Calculated properties

TaNbCo [P4/mbm], 1 + 1 superlattice
functional: DFT (PBEsol)
volume: 15.1 Å³ per atom

CaYSeS [P4mm], 4 + 4 superlattice
functional: r2SCAN+SOC
computed band gap: 0.00 eV

CoAgPtNiAl4 [Pmm2], 2 + 2 superlattice
functional: MGGAC
computed band gap: 0.00 eV

hexagonal Ti3Sn
functional: SevenNet-0 (machine-learned potential)
formation energy: -0.35 eV per atom